DFT results

| Crystal | Space group | Functional | Remark | Result |
|---|---|---|---|---|
| CaO3 | Aea2 | r2SCAN | - | hole mass (harmonic mean over directions) 1.985 m_e |
| Bi2CrAlO6 | R3 | r2SCAN+rVV10 | - | hole mass (harmonic mean over directions) 1.871 m_e; largest spin moment on one atom 2.522 μB |
| Mg2Zn3O5 | R3m | LDA+U | - | hole mass (harmonic mean over directions) 0.852 m_e |
| Al2SeSH2 | P1 | r2SCAN+D3(BJ) | doubtful | hole mass (harmonic mean over directions) 2.626 m_e |
| K2Li2PbO4 | C2/m | rSCAN | - | hole mass (harmonic mean over directions) 2.872 m_e |
| H2Ba2SOI2 | Cm | r2SCAN+rVV10 | doubtful | hole mass (harmonic mean over directions) 3.358 m_e |
| Sc2InAl2N5 | C2/m | mTASK | - | hole mass (harmonic mean over directions) 0.583 m_e |
| PbSi5C6 | P-4m2 | r2SCAN | doubtful | hole mass (harmonic mean over directions) 0.841 m_e |
| Al3B4N7 | R3m | r2SCAN | - | hole mass (harmonic mean over directions) 0.875 m_e |
| Ba3In3Ge2SbO14 | P321 | PBEsol | doubtful | hole mass (harmonic mean over directions) 3.715 m_e |
| Al3GaTe2SeS | Cm | LDA | - | hole mass (harmonic mean over directions) 0.482 m_e |
| AgYS2 | I4_1/amd | r2SCAN | - | hole mass (harmonic mean over directions) 0.502 m_e |
| MgHgTe2 | Amm2 | PBEsol | - | hole mass (harmonic mean over directions) 0.191 m_e; shear modulus (Hill average) 9.29 GPa; Young's modulus (Hill average) 24.19 GPa; highest zone-centre vibration of the computed cell 261.9 cm⁻¹; Poisson's ratio (Hill average) 0.302; longitudinal speed of sound in a polycrystal 2.338 km/s |
| Au2HgSiS2Se2 | Fmm2 | mTASK | doubtful | hole mass (harmonic mean over directions) 0.172 m_e |
| Ag3VS2Se2 | Cmm2 | r2SCAN | - | hole mass (harmonic mean over directions) 0.705 m_e |
| YIn5O9 | Cm | WC | - | hole mass (harmonic mean over directions) 1.287 m_e |
| CdGa4P4Te | R3m | r2SCAN | - | hole mass (harmonic mean over directions) 0.323 m_e |
| La2ZnPtO6 | R-3 | r2SCAN | - | hole mass (harmonic mean over directions) 1.929 m_e |
| Zn4SSeTe2 | I-42m | PBEsol+D3(BJ)+U | - | hole mass (harmonic mean over directions) 0.253 m_e |
| RbRhSe2 | R-3m | mBJ | - | hole mass (harmonic mean over directions) 1.308 m_e |
| Tl2CaGeS4 | I-42m | r2SCAN | - | hole mass (harmonic mean over directions) 0.642 m_e |
| K2NaBr3 | Immm | r2SCAN | - | hole mass (harmonic mean over directions) 1.428 m_e; highest zone-centre vibration of the computed cell 143.3 cm⁻¹ |
| MgSiAsP | I2_12_12_1 | SCAN+rVV10 | - | hole mass (harmonic mean over directions) 0.317 m_e |
| Sr2Ca2SiGeO8 | C2 | PBEsol | doubtful | hole mass (harmonic mean over directions) 1.883 m_e |
| Na4H2O2BrCl | Pm | PBEsol | doubtful | hole mass (harmonic mean over directions) 1.144 m_e |
| SrMgO4 | C2 | PBEsol+D3(BJ) | - | hole mass (harmonic mean over directions) 1.782 m_e |
| Na2ThAu2Se4 | C2/m | r2SCAN+SOC | doubtful: the gap is so narrow that the bands may be inverted | hole mass (harmonic mean over directions) 0.199 m_e |
| CsTl2I3 | P-3m1 | r2SCAN | - | hole mass (harmonic mean over directions) 1.229 m_e |
| TiMnRhSi | F-43m | LDA | doubtful: the gap is so narrow that the bands may be inverted | hole mass (harmonic mean over directions) 0.299 m_e |
| SnGeS2 | Pm | mBEEF | - | hole mass (harmonic mean over directions) 0.343 m_e |
| CaZrPbO5 | P-1 | LDA | - | hole mass (harmonic mean over directions) 2.150 m_e |
| InAlTe3 | Cc | r2SCAN | doubtful | hole mass (harmonic mean over directions) 0.453 m_e |